First-principles data

Within DFT-PBEsol, V3As2 (P4/m, no. 83) ((110)-plane biaxial strain: -4.5%) is found to have a density of states within about 0.4 eV of the Fermi level of 0.830 states/eV per atom, a spin polarisation near the Fermi level of 6.42 %, a largest spin moment on one atom of 0.615 μB, an energy relative to the unstrained cell of 57.24 meV/atom and a mean in-plane stress, positive in tension of -14.70 GPa.

Within r2SCAN-L, WMo2O8 (P-3m1, no. 164) ((001)-plane biaxial strain: +3%) is found to have a density of states within about 0.4 eV of the Fermi level of 0.326 states/eV per atom.

PtPd15 (P-6m2) (on the lattice of PtAu15) was studied in DFT (r2SCAN), where its density of states within about 0.4 eV of the Fermi level equals 2.111 states/eV per atom.

Ba5V5O14 (P-3m1) (at 8 GPa) was studied in DFT-PBEsol, where its density of states within about 0.4 eV of the Fermi level equals 0.385 states/eV per atom, its spin polarisation near the Fermi level equals 45.29 % and its largest spin moment on one atom equals 1.517 μB.

Within rVV10, Np2S5 (P42/nmc) is found to have a density of states within about 0.4 eV of the Fermi level of 1.265 states/eV per atom and a spin polarisation near the Fermi level of 89.84 %.

Y4AsSb2Se (P2/m, no. 10) was studied in DFT-PBEsol, where its density of states within about 0.4 eV of the Fermi level equals 0.268 states/eV per atom.

Within LDA (VWN), Nb2Sn2S7Se (P3m1) is found to have a density of states within about 0.4 eV of the Fermi level of 0.519 states/eV per atom.

HfZrTi2Ni4Si4 (Cm, no. 8) (+2.4% [100] uniaxial strain, lateral dimensions fixed) was studied in v2-sregTM, where its density of states within about 0.4 eV of the Fermi level equals 0.673 states/eV per atom.